formula & symmetry & case & functional & D(E) averaged from about 0.4 eV below to about 0.4 eV above E$_F$ [states/eV per atom] \\
\hline
AlGa$_3$N$_3$As & P3m1 & neutral N interstitial, 48-atom cell & GGA-PBEsol & 0.121 \\
TiBeB & P-6m2 & - & GGA-PBE & 0.432 \\